Calculated properties

RPA@r2SCAN predicts that NbRhP (Pnma) has a formation energy per atom of -0.93 eV/atom.
HSE gives the (11-20) surface of BaLa2Pt (R-3m) (10.6 Å film) (remark: doubtful: it includes the strain energy of another functional's geometry) a surface energy per unit area of 0.65 J/m^2.
r²SCAN gives a (010) slab of Si$_{4}$Sr$_{5}$ (C2/m) (4.8 Å film) a surface energy per unit area of 0.70 J/m^2.
HSE predicts that AgZn2Ga (P4/mmm) (remark: doubtful: it includes the strain energy of another functional's geometry) has a formation energy per atom of 0.00 eV/atom.
HSE gives BaCa$_{2}$Ga$_{2}$Zn$_{2}$ (R$\bar{3}$m) an electronic density of states near the Fermi level (within about 0.2 eV) of 0.319 states/eV per atom.
PET-MAD-S 1.6 (machine-learned potential) predicts that a (110) slab of Mg$_{2}$SSe (I$\bar{4}$2d) (6.1 Å film) has a surface energy per unit area of 0.64 J/m^2.
DFT-LDA predicts that NiAuSn3 (P21/c) has an electronic density of states near the Fermi level (within about 0.4 eV) of 0.450 states/eV per atom.
BEEF-vdW predicts that Ag$_{2}$Li$_{3}$O$_{4}$ (C2/m) has an electronic density of states near the Fermi level (within about 0.4 eV) of 0.451 states/eV per atom.
HSE gives $\mathrm{Hf_{Zr}}$ in AuNiPtZn$_{3}$Zr$_{3}$ (P3) (1 in 9) an electronic density of states near the Fermi level (within about 0.4 eV) of 0.473 states/eV per atom.
GGA-PBEsol gives $\mathrm{Al_{Si}}$ (next to 4 Ir and 1 Si) in Ir$_{3}$La$_{2}$RhSi$_{4}$ (C222) (1 in 12) an electronic density of states near the Fermi level (within about 0.4 eV) of 0.434 states/eV per atom.
r²SCAN gives K substituting for Rb in Rb2NaHoF6 (Fm-3m) (1 in 6) (remark: doubtful: the cell isn't fully relaxed) a net magnetic moment of the simulation cell (spin only) of 12 μ_B and a maximum local spin moment of 3.929 μ_B.
HSE predicts that the (010) surface of HfZrGe2 (Pmc21) (16.0 Å film) has a calculated energy gap of 0.00 eV.